Computed values

- Np$_2$AcRb$_3$Te$_6$ in No. 12: HSE theoretical band gap 1.62 eV
- C15H15NSe2 in P-1: HSE theoretical band gap 3.80 eV